We ran SCAN on Ni2 O6 Sn1 Zr1 (space group R3, No. 146) (no spin) (remark: doubtful: it includes the strain energy of another functional's geometry) and found that its total energy minus that of the run with ferromagnetic starting moments is 1504 meV per Ni atom.
When Na3NiO2 (space group P42/mnm) (spins alternating (001) planes) is calculated with WC (remark: doubtful: it includes the strain energy of another functional's geometry), the total energy minus that of the run with ferromagnetic starting moments is 7.22 meV per Ni atom.